Calculated properties

1. SnTiSSe3 (space group P3m1): rVV10 bulk modulus 37 GPa
2. CaHInSn (space group P3m1): DFT (LDA) bulk modulus 46 GPa
3. AgAs2Ga3Te2 (space group P-4m2): PET-OMAD-S (machine-learned potential) bulk modulus 54 GPa
4. HfN4TaTi2 (space group Cmmm): DFT-PBEsol bulk modulus 309 GPa
5. W3Ta (space group Pm-3n): PET-OMAD-S (machine-learned potential) bulk modulus 267 GPa
6. CdHfN2 (space group P3m1): DFT-PBEsol bulk modulus 180 GPa
7. AsB2P (space group I-42d): DFT-PBEsol bulk modulus 155 GPa
8. CaIr4Y (space group F-43m): PET-MAD-S 1.6 (machine-learned potential) bulk modulus 180 GPa
9. Pd2Tl3 (space group P-3m1): DFT-PBEsol bulk modulus 83 GPa
10. AsCd2Sb3Si2 (space group C2): PET-OMat-S (machine-learned potential) bulk modulus 45 GPa
11. AlLaSSe (space group Pm): DFT-PBEsol bulk modulus 64 GPa
12. Sr2AuAs (space group R3m): MACE-MPA-0 (machine-learned potential) bulk modulus 34 GPa
13. Ga5P4Sb (space group R3m): DFT-PBEsol bulk modulus 74 GPa
14. In2S4Sr (space group I422): DFT-PBEsol bulk modulus 35 GPa
15. CuLaNiZn (space group R3m): DFT-PBEsol bulk modulus 85 GPa
16. Al4GaNi (space group P4/mmm): DFT-HSE06 bulk modulus 94 GPa
17. HfO6TiZn2 (space group R3): DFT-PBEsol bulk modulus 198 GPa
18. Nb5Ru (space group Cmmm): PET-OMat-S (machine-learned potential) bulk modulus 194 GPa
19. ordered TaAs0.5P1.5 (space group P1): DFT-r2SCAN bulk modulus 164 GPa
20. Cl2F4Rb2Zr (space group C2/m): DFT-HSE06 bulk modulus 14 GPa
21. Ba3Mg2Cu2As4 (space group P-3m1): DFT-PBEsol bulk modulus 54 GPa
22. Al2Mn3Zr (space group P4/mmm): PET-OMat-S (machine-learned potential) (remark: doubtful: it relaxed to a cell whose proportions differ from the given one's by over 8%) bulk modulus 102 GPa
23. ordered Sn0.25Si0.75 (space group P-6m2): PET-OMAD-S (machine-learned potential) bulk modulus 70 GPa
24. CGe3 (space group P3m1): DFT-PBEsol bulk modulus 94 GPa
25. CGd3Sc (space group Pm-3m): DFT-PBEsol bulk modulus 60 GPa
26. AgC3FLa2O9 (space group P-6m2): DFT-PBEsol bulk modulus 104 GPa
27. In4AlAs3Sb2 (space group Cm): SevenNet-l3i5+D3(BJ) (machine-learned potential) bulk modulus 52 GPa
28. ZrAlC2 (space group P4/mmm): PET-OMat-S (machine-learned potential) bulk modulus 182 GPa
29. RuRh2Al4 (space group Cmmm): PET-OMat-S (machine-learned potential) bulk modulus 157 GPa
30. PdTa3 (space group Cmmm): DFT-PBEsol bulk modulus 214 GPa
31. InSSe (space group P21/c): DFT-PBEsol bulk modulus 30 GPa
32. ClHNa2O (space group P21/m): MACE-MPA-0 (machine-learned potential) bulk modulus 24 GPa